Simulation summary

orthorhombic PtS₅Ta₂ (Cmcm) | r2SCAN+rVV10 | total solar absorptance of an opaque surface: 66 % | daylight transmittance of a 10 nm film: 45 % | hyperbolic window width: 0.00 eV | avg. Im ε_inter for λ from 800 to 2500 nm: 5.2
orthorhombic Al₈Ga₂Hf (Immm) | DFT (r2SCAN) | Fermi-level DOS projected onto Hf 5d orbitals (per eV per Hf atom): 0.71 | Fermi-level DOS projected onto Ga 4s orbitals (per eV per Ga atom): 0.086 | Fermi-level DOS projected onto Ga 4p orbitals (per eV per Ga atom): 0.40 | Fermi-level DOS projected onto Al 3p orbitals (per eV per Al atom): 0.21
Mn2IrGe (P4/mmm) | DFT (r2SCAN) | main component Vzz of the EFG tensor at Mn: -4.51 ×10²¹ V/m² | electric field gradient asymmetry η at the manganese nucleus: 0.76 | magnitude of e²qQ/h at the Mn site: 36.0 MHz | Mn NQR frequency ν_NQR (highest line): 9.90 MHz | main component Vzz of the EFG tensor at Ge: -2.48 ×10²¹ V/m² | electric field gradient asymmetry η at the germanium nucleus: 0.00
Sc2RuZnC (P4/mmm) | DFT (r2SCAN) | N(EF): 0.24 per eV per atom
monoclinic AuLa₂Pd (P2₁/m) | DFT (r2SCAN) | closest Pd–Au contact distance: 3.08 Å | closest La–Pd contact distance: 3.10 Å
tetragonal LaRhSb₂ (P4/nmm) | r2SCAN+rVV10 | magnitude of ms(Rh) with SOC: 0.32 μ_B | total spin moment M_spin with spin–orbit coupling (SOC): 0.33 μB per formula unit
orthorhombic Bi₄La₅Te (Immm) | r2SCAN+rVV10 | occupied Bi 6p band center relative to the Fermi level: -2.18 eV | 5s orbital population per Te atom (occupied states): 1.6 | occupied Te 5s band center relative to the Fermi level: -12.04 eV | 5p orbital population per Te atom (occupied states): 4.5 | occupied Te 5p band center relative to the Fermi level: -3.80 eV
trigonal Ga₂InNi₂ (P3̄m1) | DFT (r2SCAN) | closest Ni–Ga contact distance: 2.38 Å | closest Ni–In contact distance: 2.55 Å
CaNiPtSi2 (I-4m2) | DFT (r2SCAN) | spectral reflectance R(λ) at 450 nm: 37 % | spectral reflectance R(λ) at 550 nm: 45 % | spectral reflectance R(λ) at 633 nm: 57 % | spectral reflectance R(λ) at 650 nm: 59 %
cubic AlCuNiPd (F4̄3m) | DFT (r2SCAN) | enthalpy of formation: -0.45 eV/atom
monoclinic Fr₄Np₃O₁₇Si₄ (C2/m) | r2SCAN+U | 2p orbital population per O atom (occupied states): 4.9 | occupied O 2p band center relative to the valence band maximum: -3.26 eV
tetragonal Ac₅RbSe₈ (I4̄) | r2SCAN+rVV10 | closest Ac–Se contact distance: 3.11 Å | closest Rb–Se contact distance: 3.29 Å